the gas-phase reaction Rh(iPr-amd)(CO)2 + H2 → RhH(CO)2 + HiPr-amd, iPr-amd: N,N'-diisopropylacetamidinato / transition-state theory on PBE0-D3(BJ) (remark: not checked against measurements; the saddle lies below the separated products; oxidative addition wasn't searched) / log10 of the rate per molecule in s⁻¹ under 100 Pa of the co-reactant (400 °C) -2.2